Relaxed structures from a DFT study of the reaction Mo((CH3)3CN)2(N(CH3)2)2* → Mo((CH3)3CN)2(CH3NCH2)(N(CH3)2)* + H* on Si-terminated tetragonal MoSi2(112) precovered with 4.8 Cl per nm²

They can include metastable forms and reference structures, such as a clean host or a free molecule. Learned potentials proposed many of the starting structures, and made any amorphous part.

A slab (Cl8Mo32Si80), relaxed in rev-vdW-DF2 with the first 64 atoms held:
120
Lattice="12.8556 0 0 -0.0108 12.8556 0 0 0 27.5" pbc="T T F"
Si 0.033 0.033 6
Si 6.461 0.033 6
Si 3.244 3.247 6
Si 9.672 3.247 6
Si 0.028 6.461 6
Si 6.456 6.461 6
Si 3.239 9.675 6
Si 9.667 9.675 6
Si 4.03 0.817 6.673
Si 10.458 0.817 6.673
Si 0.814 4.031 6.673
Si 7.242 4.031 6.673
Si 4.025 7.245 6.673
Si 10.453 7.245 6.673
Si 0.808 10.459 6.673
Si 7.236 10.459 6.673
Mo 1.63 1.631 7.321
Mo 8.058 1.631 7.321
Mo 4.841 4.845 7.321
Mo 11.269 4.845 7.321
Mo 1.624 8.059 7.321
Mo 8.052 8.059 7.321
Mo 4.836 11.273 7.321
Mo 11.263 11.273 7.321
Si 5.657 2.445 7.968
Si 12.085 2.445 7.968
Si 2.44 5.659 7.968
Si 8.868 5.659 7.968
Si 5.652 8.873 7.968
Si 12.079 8.873 7.968
Si 2.435 12.087 7.968
Si 8.863 12.087 7.968
Si 0.015 0.015 8.641
Si 6.443 0.015 8.641
Si 3.226 3.229 8.641
Si 9.654 3.229 8.641
Si 0.01 6.443 8.641
Si 6.438 6.443 8.641
Si 3.221 9.657 8.641
Si 9.649 9.657 8.641
Mo 4.042 0.829 9.289
Mo 10.47 0.829 9.289
Mo 0.826 4.043 9.289
Mo 7.253 4.043 9.289
Mo 4.037 7.257 9.289
Mo 10.465 7.257 9.289
Mo 0.82 10.471 9.289
Mo 7.248 10.471 9.289
Si 1.642 1.643 9.937
Si 8.069 1.643 9.937
Si 4.853 4.857 9.937
Si 11.281 4.857 9.937
Si 1.636 8.071 9.937
Si 8.064 8.071 9.937
Si 4.847 11.285 9.937
Si 11.275 11.285 9.937
Si 5.639 2.427 10.609
Si 12.066 2.427 10.609
Si 2.422 5.641 10.609
Si 8.85 5.641 10.609
Si 5.633 8.855 10.609
Si 12.061 8.855 10.609
Si 2.417 12.069 10.609
Si 8.845 12.069 10.609
Mo 9.663 3.231 11.243
Mo 6.45 6.456 11.217
Mo 3.237 9.675 11.243
Mo 0.016 0.028 11.262
Mo 6.454 0.013 11.272
Mo 3.24 3.23 11.282
Mo 0.014 6.44 11.258
Mo 9.645 9.669 11.256
Si 10.431 0.829 11.842
Si 7.204 4.026 11.837
Si 10.445 7.24 11.841
Si 4.035 0.821 11.946
Si 0.815 4.025 11.857
Si 7.241 10.44 11.872
Si 0.796 10.454 11.859
Si 4.042 7.242 11.982
Si 4.862 11.204 12.606
Si 1.615 1.584 12.742
Si 8.071 1.643 12.719
Si 11.239 4.859 12.693
Si 1.618 8.069 12.691
Si 11.284 11.253 12.711
Si 4.84 4.869 12.753
Si 8.065 8.052 12.762
Mo 8.845 5.635 13.133
Mo 12.034 8.843 13.123
Mo 2.413 12.021 13.141
Mo 5.676 2.419 13.181
Mo 12.034 2.403 13.16
Mo 2.358 5.655 13.181
Mo 5.635 8.826 13.212
Mo 8.808 12.043 13.179
Si 6.491 0.038 13.849
Si 9.716 3.222 13.845
Si 2.908 3.358 13.803
Si 6.453 6.39 13.794
Si 12.83 6.538 13.849
Si 3.248 9.623 13.817
Si 9.694 9.672 13.838
Si 0.105 12.821 13.87
Si 10.606 0.516 14.288
Si 7.375 3.918 14.293
Si 0.466 4.194 14.327
Si 10.328 7.264 14.445
Si 0.913 10.18 14.463
Si 7.293 10.275 14.507
Si 4.247 12.612 14.659
Cl 4.228 2.713 15.369
Cl 3.238 6.464 15.455
Si 4.936 7.984 15.463
Cl 10.325 7.214 16.537
Cl 0.767 10.262 16.544
Cl 7.519 10.421 16.584
Cl 6.282 6.899 16.718
Cl 4.42 12.544 16.731
Cl 4.076 9.192 16.941
